We ran r2SCAN on omega-hafnium metal and found that its compression modulus is 112 GPa. Experimentally, Hf (P63/mmc) has a bulk modulus of 109 GPa (300 K). We ran HSE06 on monoclinic zinc diarsenide and found that its κ_L along a at room temperature (HSE06, BTE) is 9.39 W/(m·K), its lattice thermal conductivity κ_b at room temperature from HSE06 BTE calculations is 9.38 W/(m·K), its lattice thermal conductivity along the c axis at room temperature (BTE, HSE06) is 11.94 W/(m·K), its Λ at κ_cum/κ_L = 0.5 (HSE06 phonon BTE, 300 K) is 224.3 nm, its orientation-averaged phonon thermal conductivity at room temperature excluding phonon-isotope scattering (BTE with the HSE06 hybrid functional) is 10.30 W/(m·K) and its four-phonon scattering rate normalized to the total rate for heat-carrying phonons at room temperature (BTE at the HSE06 level) is 7.0 %. We ran r2SCAN on pyrochlore yttrium hafnate and found that its optical dielectric constant calculated with r2SCAN is 4.20. When MgSb2 (space group C2/m) is calculated with r2SCAN+rVV10, the calculated density is 5.51 g/cm³, the formation energy ΔE_cp relative to the most competing phases is 210 meV per atom, the atomization energy per atom is 2.53 eV per atom and the density of states at the Fermi level is 0.36 per eV per atom. We ran HSE06 on RbCd4P3 (space group P4/mmm) and found that its calculated band gap E_g is 1.1 eV. When RhSnS (space group P21/c) is calculated with r2SCAN, the formation energy from the elements is -0.6 eV per atom. We ran r2SCAN on CuGaAl4Se8 (space group P-42m) and found that its integrated intensity of the strongest infrared band is 1504 km/mol per formula unit, its volume-normalised total infrared band strength is 12.33 km/mol per Å³, its strength of the most intense infrared absorption line normalised to the summed strength of all lines is 37 % and its maximum zone-center phonon frequency without the nonanalytic correction is 423 cm⁻¹. We ran r2SCAN+rVV10 on the (111) surface of hafnium oxysulfide (space group P213) and found that its surface energy γ is 1.1 J/m^2. We ran r2SCAN on YNi3Si2 (space group P6/mmm) and found that its magnetization M is 0.1 Bohr magnetons per atom. We ran r2SCAN on zinc blende gallium mononitride (space group F-43m) and found that its calculated density is 6.09 g/cm³, its formation energy ΔE_cp relative to the most competing phases is 7 meV per atom and its atomization energy per atom is 4.43 eV per atom. Experiment gives it a density of 6.095 g/cm³ (zincblende). Experiment gives GaN (P63mc) a cohesive energy of 4.48 eV per atom (printed per chemical bond, four bonds per atom pair). When MnSn2 (space group I4/mcm) is calculated with r2SCAN, the calculated density is 7.68 g/cm³, the formation energy ΔE_cp relative to the most competing phases is 49 meV per atom, the atomization energy per atom is 3.23 eV per atom and the density of states at the Fermi level is 0.36 per eV per atom. We ran HSE06 on SrGa2As2 (space group P21/c) and found that its calculated min. direct gap is 1.75 eV. When PbMg2O4 (space group Fd-3m) is calculated with HSE06, the calculated band gap E_g is 2.1 eV. When Al4C2SeS (space group P3m1) (gap: HSE06) is calculated with the Bethe-Salpeter equation (on r2SCAN's bands), the lowest singlet exciton binding energy from the Bethe–Salpeter equation is 0.250 eV, the energy separation from S_1 to the first bright excitonic state is 6 meV, the energy of the first non-dark singlet exciton relative to the lowest singlet is 6 meV, the total oscillator strength per unit volume of the lowest-energy bright exciton is 0.29 per nm³ and the f_osc (first bright exciton, optimal polarization) is 0.4 per nm³. We ran r2SCAN+rVV10 on the (111) surface of Th2Hg (space group I4/mcm) and found that its workfunction is 3.4 eV. We ran HSE06 on CsCa(CO3)F (space group P-62m) and found that its calculated band gap E_g is 6.4 eV.